DFT results

Compound, Case, Theory, Remark, log10 of the uptake rate ratio of Cu(111) to SiOCH at 150 °C, log10 of the uptake rate ratio of Cu(111) to SiOCH at 250 °C, log10 of the uptake rate ratio of Cu(111) to SiOCH at 350 °C
"bare Cu(111) surface versus a methylated amorphous SiO2 surface used to model SiOCH, with 2.8 Si-CH3 and 1.4 OH per nm²", "initial uptake of pentakis(dimethylamido)tantalum with no inhibitor, precursor at 10 Pa", transition-state theory on optB88-vdW//r²SCAN+rVV10 (no better than guessing on published processes), "r2SCAN+rVV10 missed its lab check on sticking probabilities; first steps on ideal surfaces, not a film's selectivity; one patch of a glass that a learned potential made; the slab may have a lower form; this approach missed its lab check on selectivity; uptake on Cu(111) may be too high", 0.0, -0.1, -0.5